Formula  Symmetry  Case  Method  Remark  Result
Sn2S2SeTe  P3m1  -  PBE+D3(BJ)  -  unit-cell edge length a 3.805 Å; unit-cell edge length c 11.96 Å; ρ 5.626 g/cc; avg. NN distance rNN 2.695 Å; smallest first-neighbour distance of tellurium 2.921 Å; maximum distance from Te to its first-shell neighbors 2.921 Å
TiCrC2  R-3m  -1.6% biaxial strain parallel to (11-20)  DFT (PBEsol)  -  unit-cell edge length a 2.902 Å; unit-cell edge length c 14.19 Å; ρ 5.887 g/cc; avg. NN distance rNN 2.023 Å; smallest first-neighbour distance of carbon 2.004 Å; maximum distance from C to its first-shell neighbors 2.105 Å
Pb2Hg4S3Te3  P3m1  -  PET-MAD-S 1.6 (machine-learned potential)  -  lowest q = 0 optical phonon frequency ν_opt (minus sign if imaginary) -31.99 cm-1
PtSSe  C2/m  -0.8% biaxial strain parallel to (001)  DFT-LDA  doubtful  D(E) averaged from about 0.2 eV below to about 0.2 eV above EF 0.182 states/eV per atom